Calculated properties

Task: estimate the HSE06 result for In_Hf near the a-HfO₂/a-In₃GaZn₂O₈ interface (0.0 Å into the amorphous In3GaZn2O8 from interface 1, at a site bonded to 6 O) (remark: one site in one model; involves a charge at which the stack's own anions bond to each other; this method missed its lab check).
Answer: thermodynamic transition level ε(+1/-1) relative to the valence band maximum of amorphous In₃GaZn₂O₈ 1.17 eV, thermodynamic transition level (+1/-1), energy below the conduction band minimum of amorphous In₃GaZn₂O₈ 1.09 eV, thermodynamic transition level ε(+1/-1) relative to the valence band maximum of amorphous HfO₂ 1.59 eV and thermodynamic transition level (+1/-1), energy below the conduction band minimum of amorphous HfO₂ 3.97 eV

Q: What does r2SCAN with semicore states give for an O atom (bonded to 2 In and 2 Zn at 2.03 to 2.25 Å) (the lower in coupling of 2 such) in non-crystalline In-Zn oxide of metal composition In:Zn = 5:1 (defect-free, quenched sample 5) (remark: such values missed their lab check; a learned potential made the glass)?
A: The C_Q(¹⁷O) is 2.25 MHz.

Task: estimate the PBEsol result for the band of the bend of OH bonded to Hf and Si (the higher in wavenumber of 2 such; one mode per cell) at the reacting site before the step (O)2HfCl2* + H2O → (O)2HfCl(OH)* + HCl (earlier: HfCl4 binds at O-H and loses Cl as HCl, then the grafted group loses Cl as HCl to another O-H) on a-SiO₂ (4.1 OH/nm²) (1.5 nm² cell) (remark: not checked against measurements; one small patch, and a learned potential made the glass; rough, from few k-points).
Answer: per-cell infrared absorption intensity summed over x and y in the surface plane 710 km/mol

Q: What does PBEsol give for perovskite SrZrO₃ with 1 N and 1 F both substituting for O per 8 formula units (lowest arrangement found, stress-free, space group P1, pseudocubic axes a ≤ b ≤ c) (remark: the same calculation in PBEsol on the r2SCAN+rVV10 structure missed its lab check)?
A: The aa component of the electronic dielectric tensor is 4.64, the ε^∞_bb is 4.68 and the c-axis electronic dielectric constant is 4.71.

Q: What does HSE06 give for Zr on La's site next to a vacancy of O in hexagonal La2O3 in P-3m1 (charge +2, spin 1/2, on the O site with 4 La at a mean 2.39 Å, about C3v symmetry, nucleus: O with 1 Zr at 2.14 Å and 3 La at 2.40 to 2.49 Å, 2.4 Å from the atom with the most spin, mean of 3 alike)?
A: The isotropic hyperfine interaction with the oxygen-17 nucleus is -4.09 MHz, the anisotropic part b of the ¹⁷O hyperfine interaction (A∥ = a_iso + 2b) is -1.33 MHz, the ¹⁷O C_Q is -0.76 MHz, the η is 0.48, the Voronoi spin population of the atom is 0.042 electrons and the p-orbital spin population in the atom's PAW sphere is 0.003 electrons.

Q: What does harmonic transition-state theory on optB88-vdW//rev-vdW-DF2 give for the reaction Rh(cod)(Cp)* → Rh(cyclo[CH2CH2CHCHCH2CHCHCH])(Cp)* + H* on Rh(211) precovered with 7.3 CO per nm² (1.78 nm² cell, cod: 1,5-cyclooctadiene) (remark: the same calculation in rev-vdW-DF2 missed its lab check on clean surfaces' barriers; an adsorbate's ring lies on the surface, and has nearly left its metal; the barrier may be far too high, as the path may not begin at the reactant's lowest pose; may be too fast, as any rise to the separated fragments isn't counted)?
A: The log10 of the forward rate constant in s⁻¹ at 200 °C is 2.4, the log10 of the forward rate constant in s⁻¹ at 300 °C is 4.2 and the log10 of the forward rate constant in s⁻¹ at 400 °C is 5.4.

Task: estimate the r2SCAN+rVV10 result for a 4-atom antimony nucleus on the clean GaAs(110) surface (unreacted with the surface) (remark: this method missed its lab check).
Answer: energy change on going from the flat-lying to the heaped or upright form 0.75 eV

Task: estimate the ωB97M-V/C-PCM//B3LYP-D4 result for H₃PO₄-induced Ti–N bond rupture in the oxidized titanium nitride surface model Ti(OH)₃-NH₂ under aqueous conditions (3 further explicit waters, etchant at 1 mol/L, a path on which the metal first binds the new group) (remark: this method missed its lab check; the change with temperature is unreliable; the metal has fewer neighbors than in many solids, so may react far more easily than its film; the metal may hold too few waters; ωB97M-V's barriers on metals are below measured ones).
Answer: log10 of the reaction rate per bond in 1/s from the Eyring equation at 80 °C with 1 M etchant 5.5 and log10 of the reaction rate per bond in 1/s from the Eyring equation at 160 °C with 1 M etchant 7.1

Q: What does LAK on r2SCAN geometries give for an O atom (bonded to 1 In and 2 Ga at 1.85 to 2.27 Å) in non-crystalline In-Ga oxide of metal composition In:Ga = 1:2 (defect-free, quenched sample 6) (remark: such values missed their lab check; a learned potential made the glass)?
A: The C_Q(¹⁷O) is 4.82 MHz.

Task: estimate the r2SCAN + transition-state theory result for amorphous indium germanium oxide (In:Ge = 5:1 in atomic ratio) with interstitial hydrogen (remark: a learned potential made the glass; the activation energy is too high, to judge by measurements on In-Ga-Zn oxides).
Answer: σ_Ea of the defect diffusion coefficient over samples, charge +1, 100 to 400 °C 0.19 eV

Task: estimate the r2SCAN (VASP) result for He interstitial at the (111) coherent twin boundary in cubic InP (indium monophosphide) in F4̄3m, no. 216 (a rotation twin, charge 0, relative to its lowest site in the bulk) (remark: not checked against measurements).
Answer: site energy E_site for a position adjacent to 3 In and 3 P, offset 0.1 Å from the middle of the fault toward the anion-polar face -0.171 eV, site energy E_site for a position adjacent to 4 In and offset 3.0 Å from the middle of the fault toward the cation-polar face 0.004 eV, site energy E_site for a position adjacent to 4 In and offset 6.4 Å from the middle of the fault toward the cation-polar face 0.000 eV, relative energy of the site coordinated by 4 P, 6.4 Å from the fault centre towards the anion-terminated face 0.095 eV and site energy E_site for a position adjacent to 4 P and offset 7.3 Å from the middle of the fault toward the cation-polar face 0.094 eV

Task: estimate the rev-vdW-DF2 result for solid Cu(C10H12NO)2 (C10H12NO has SMILES CC(C)N=c1cccccc1[O-]) (molecular crystal, space group P41212, 4 formula units per primitive cell) (remark: this method missed its lab check on differences between like compounds).
Answer: Δ_subE_ZPE -3.8 kJ mol⁻¹

Q: What does rev-vdW-DF2 give for an ordered monolayer of the silanetriol C11H27NO3Si (O-H* + R-Si(OH)3 → O-Si(OH)2R* + H2O, R = 11-aminoundecyl) on (0001) surface of β-Si₃N₄ with OH and NH coverages of 6.0 and 6.0 nm⁻² (remark: not checked against measurements; the silanes aren't cross-linked; the uncoated surface has a lower, rebuilt form; a small difference, which magnifies errors)?
A: The grafting energy per additional molecule between grafting densities of 2.00 and 4.00 nm⁻² (negative = favourable) is -1.1 eV.

Task: estimate the r2SCAN+rVV10 on rev-vdW-DF2 geometries result for an ordered monolayer of the aminosilane C16H34F3NSi (O-H* + R-SiMe2(NMe2) → O-SiMe2R* + HNMe2, R = 12,12,12-trifluorododecyl) on hydroxylated (0001) surface of α-Al₂O₃ with a bridging OH coverage of 15.3 per nm² (2.56 molecules per nm², 2 per cell) (remark: not checked against measurements).
Answer: per-molecule reaction energy ΔE_r (from the uncoated surface and gaseous reactant, ΔE_r < 0 favorable) -1.19 eV

Task: estimate the harmonic transition-state theory on optB88-vdW//rev-vdW-DF2 result for WCl₆* → WCl₅* + Cl* on I-precovered, Si-terminated tetragonal WSi₂(112) (4.8 I/nm²) (1.24 nm² cell) (remark: the same calculation in rev-vdW-DF2 missed its lab check on clean surfaces' barriers; the saddle has no imaginary mode on a rigid slab; the layer rearranges into a higher form than its reference, and a lower one may exist; may be too fast, as any rise to the separated fragments isn't counted).
Answer: log10 of the reactive uptake coefficient at 300 °C, excluding site blocking by the layer -0.9

Q: What does r2SCAN-D4/SMD//B3LYP-D4 give for oxidation in aqueous solution of the Si-Si bond in SiH(OH)-Si on an edge of a ten-silicon-atom cage capped with H, mimicking a (100) face, by CH3C(O)OOH together with HF (3 further explicit waters, etchant at 1 mol/L, its parts already together, multistep oxidation) (remark: this method missed its lab check; the change with temperature is unreliable)?
A: The log₁₀(k_TST/s⁻¹) per bond (80 °C, [preassociated etchant] = 1 M) is 2.3.